Simulation summary

PdNiAuIn [Pmmm], neutral gold-site vacancy, 32-atom simulation cell | DFT-HSE06 | electronic density of states near the Fermi level (within about 0.4 eV): 0.237 states/eV per atom
Ni6In2C [P4/mmm] | HSE12 | electronic density of states near the Fermi level (within about 0.4 eV): 0.391 states/eV per atom
MnTe2 [P-3m1], substitutional gallium on the manganese site, 1 out of 9 | MS-B86bl | electronic density of states near the Fermi level (within about 0.4 eV): 0.434 states/eV per atom | degree of spin polarisation around EF: 42.52 % | net μ_spin per cell: 24.61 μ_B | largest single-site spin moment (m_max): 3.520 μ_B
La3Se2S [P-3m1], neutral selenium interstitial, 24-atom simulation cell | DFT-r2SCAN | electronic density of states near the Fermi level (within about 0.4 eV): 0.489 states/eV per atom
Sc2C [P-3m1] | MS1 | electronic density of states near the Fermi level (within about 0.4 eV): 0.720 states/eV per atom
Ni3N [P6322], Pt substituting for Ni, 1 in 18 | DFT-PBEsol | electronic density of states near the Fermi level (within about 0.4 eV): 0.695 states/eV per atom
Ti3Se4 [P6_3/m], substitutional nitrogen on the selenium site (6-fold site), 12.5% N doping | DFT-r2SCAN | electronic density of states near the Fermi level (within about 0.4 eV): 0.620 states/eV per atom
1T-TiTe2 [P-3m1], Ge substituting for Ti, 25% Ge | r2SCAN-L | electronic density of states near the Fermi level (within about 0.4 eV): 0.517 states/eV per atom
Ba4Mg2RhCu [P-6m2], neutral copper-site vacancy, 32-atom simulation cell | DFT-HSE06 | electronic density of states near the Fermi level (within about 0.4 eV): 0.726 states/eV per atom
fluorite-type NiSi2, substitutional cadmium on the silicon site, 1 out of 32 | DFT-r2SCAN (remark: doubtful) | electronic density of states near the Fermi level (within about 0.4 eV): 0.271 states/eV per atom
ScNb2Rh9 [P4/mmm], substitutional platinum on the rhodium site (site 4 of 4), 11.1% Pt doping | mBEEF | electronic density of states near the Fermi level (within about 0.4 eV): 0.615 states/eV per atom
güggenite (MgCu2O3), substitutional fluorine on the oxygen site (5-fold site), 8.33% F doping | DFT-PBEsol | electronic density of states near the Fermi level (within about 0.4 eV): 0.385 states/eV per atom
Ir2CoPt [P4mm], Pd substituting for Co, 1 in 8 | DFT-r2SCAN | electronic density of states near the Fermi level (within about 0.4 eV): 0.985 states/eV per atom | degree of spin polarisation around EF: -13.99 % | net μ_spin per cell: 12.74 μ_B | largest single-site spin moment (m_max): 1.990 μ_B
La2Au3Al4Ge [C222], substitutional gallium on the aluminum site (site 3 of 3), 1 out of 12 | MS-B86bl | electronic density of states near the Fermi level (within about 0.4 eV): 0.397 states/eV per atom
Pb3Sn2HgTe6 [Pm], Bi substituting for Pb (site 2 of 3), 1 in 6 | r2SCAN+rVV10 | electronic density of states near the Fermi level (within about 0.4 eV): 0.218 states/eV per atom
La2ScPt3Si4 [P-4m2] | optB88-vdW | electronic density of states near the Fermi level (within about 0.4 eV): 0.426 states/eV per atom
MoPt12In3 [P4/mmm], neutral platinum-site vacancy (site 2 of 5), 32-atom simulation cell | rVV10 | electronic density of states near the Fermi level (within about 0.4 eV): 0.694 states/eV per atom
Co2AlSi2 [P-3m1], Cu substituting for Co, 1 in 12 | rev-vdW-DF2 | electronic density of states near the Fermi level (within about 0.4 eV): 0.278 states/eV per atom
SrCuZn3 [C2/c], substitutional barium on the strontium site, 1 out of 6 | DFT-r2SCAN | electronic density of states near the Fermi level (within about 0.4 eV): 0.501 states/eV per atom
Ca6Al2O [C2/m], substitutional sulfur on the oxygen site, 1 out of 4 | DFT-HSE06 | electronic density of states near the Fermi level (within about 0.4 eV): 0.548 states/eV per atom
Y4InSe3 [I4/mmm] | DFT-r2SCAN | electronic density of states near the Fermi level (within about 0.4 eV): 0.279 states/eV per atom
rhombohedral Mn5Al8 | HSEsol | electronic density of states near the Fermi level (within about 0.4 eV): 0.386 states/eV per atom | degree of spin polarisation around EF: -22.99 % | largest single-site spin moment (m_max): 3.760 μ_B
YScPt4Al2 [P-6m2], neutral aluminum-on-yttrium antisite defect, 32-atom simulation cell | r2SCAN+SOC | electronic density of states near the Fermi level (within about 0.4 eV): 0.427 states/eV per atom
Mo2N [Pmmn], neutral nitrogen-site vacancy, 24-atom simulation cell | r2SCAN-L | electronic density of states near the Fermi level (within about 0.4 eV): 0.541 states/eV per atom